compound, system, theory, remark, shortest hydrogen-bond length from H to its acceptor (accepted from N) [Å], height above the adsorbate-free surface's top heavy atom [Å]
AlN(10-10) with one NH2 adsorbed at each top-layer Al site and one H at each top-layer N site, "Br atom (no bond to the surface; accepting 4 H bonds from N) of reacted HBr (split into Br (with no bond to the surface) and H (on N)), surface coverage 1.08 nm⁻²", r2SCAN+rVV10, other products may be lower, 2.21, 1.4